DFT results

Task: estimate the RPBE result for H interstitial at the coincidence-site-lattice interface between B20 CoSi(001) and N-terminated TiN(111) (Γ = 1/1.15 atoms/nm², 6:15 interface supercell, twisted by 0°, TiN lattice strained 1.5% and -2.4%) (remark: the same calculation in r2SCAN missed its lab check; an idealized interface, with no sites tried inside the TiN; the host has moments that may be an artifact; the interface was relaxed in a higher electronic state).
Answer: Rice-Wang change in the work of separation per solute atom (negative if embrittling) (solute on the CoSi fracture surface) -0.21 eV

Task: estimate the HSE06 at r2SCAN's lattice result for the C-C pair (C_i–C_i) in 4H-SiC (4H polytype, charge +2, Cs symmetry, local vibrational mode: the 3rd highest of 4).
Answer: harmonic wavenumber 1126 cm-1

Task: estimate the r2SCAN+rVV10 result for monoclinic (P21/c) Hf0.5Zr0.5O2 with Sr on 3.12% of the cation sites and compensating vacancies on 1.56% of the O sites (clamped to the polar phase's (001) plane at +3% biaxial strain, in its own lowest orientation, one quasi-random Zr16Hf15SrO63 cell).
Answer: mean Bader charge of Sr 1.59 e, mean Bader charge of Hf 2.72 e, mean Bader charge of Zr 2.68 e and mean Bader charge of O -1.35 e

Q: What does detailed balance with unit sticking on r2SCAN+rVV10//rev-vdW-DF2 give for cyclo[CH2CH2CH2CH2CH2CH2]* on Si-terminated hexagonal MoSi2(10-11) (remark: the same calculation in rev-vdW-DF2 missed its lab check on binding energies)?
A: The log10 of the desorption rate constant in s⁻¹ (200 °C) is 10.7, the log10 of the desorption rate constant in s⁻¹ (300 °C) is 11.4 and the log10 of the desorption rate constant in s⁻¹ (400 °C) is 11.8.

Task: estimate the HSE06-D3(BJ)//r2SCAN+rVV10 with a ωB97M-V cluster correction result for the etch step (*O)3Si(CH3) + HF(g) → (*O)2SiF(CH3) + *OH (HF breaking the Si-O back bond) on amorphous SiO2 with 4.1 Si-CH3 per nm² (at the Si that starts bonded to O at 1.61, O at 1.64, O at 1.66 and C at 1.84 Å, whose 1.66 Å bond breaks, 1.45 nm² cell) (remark: r2SCAN+rVV10 missed its lab check on barriers; may include the release of crowding strain; one patch of a glass that a learned potential made; one site of one small amorphous model).
Answer: activation barrier (from the adsorbed state) 1.29 eV, transition-state energy (relative to the separated reactants) 0.91 eV and reverse barrier 2.48 eV

Q: What does r2SCAN+rVV10 give for one Ne atom in Si2N2O with an amorphous structure (static geometry at the minimum-energy site of one simulation cell, centre 2.74 Å from the closest atom of the guest-free glass, closest contact Ne···O = 2.76 Å) (remark: a learned potential made the glass)?
A: The harmonic wavenumber of the guest with the glass held still (highest mode) is 120 cm-1, the harmonic wavenumber of the guest with the glass held still (2nd highest mode) is 110 cm-1 and the harmonic wavenumber of the guest with the glass held still (3rd highest mode) is 80 cm-1.

Q: What does r2SCAN+rVV10 give for the reaction hexyne → C6H9* + H* (by C-H scission; hexyne = 3-hexyne) on clean (001) surface of C54-type TiSi2 (A = 1.57 nm² per cell) (remark: not checked against measurements; the slab has a lower form)?
A: The reaction energy (from the separated reactants to the adsorbed products) is -2.68 eV.

Task: estimate the r2SCAN + transition-state theory with r2SCAN vibrations result for Cu_Al-V_Al pair in Cu3Al in Pmmn, No. 59 (in the setting with a < b) (remark: this method missed its lab check on diffusion in compounds; its lowest form is Cu vacancy plus 2 × Cu on Al's site; a lower path may exist).
Answer: log10 of the defect's own diffusion coefficient in cm²/s at 300 °C (along c) -11.9